Simulation summary

r²SCAN gives S substituting for Al at the Σ9 (221)[1$\bar{1}$0] symmetric tilt grain boundary in CsCl-type RuAl (substituting for Al 2.6 Å from the boundary plane, one solute atom per 0.80 nm²) (remark: not checked against measurements) a segregation energy relative to a substitutional site in bulk RuAl (negative = favorable segregation) of -0.63 eV.